## polar Pca2₁ phase of HfO2 with 6.25 cat.% Er and compensating vacancies on 1.56% of O sites, (111) film, +2% epitaxial strain, one Hf30Er2O63 SQS supercell
r2SCAN+rVV10 results
ECN(Er): 6.3
average first-shell bond length of Er: 2.261 Å
ECN(Hf): 6.6
average first-shell bond length of Hf: 2.138 Å
ECN(O): 3.4
average first-shell bond length of O: 2.143 Å